Calculated properties

Calculations on InV3O6 in R3, No. 146 with DFT-r2SCAN yield a R at 589 nm of 13.60 %, a RI at 589 nm of 2.165, a k (589 nm) of 0.077, a RI at 193 nm of 2.631 and a k (193 nm) of 1.276.
Calculations on BaSiN2 in I-42d, No. 122 with HSE06+BSE yield a R at 589 nm of 18.16 % and a RI at 589 nm of 2.485.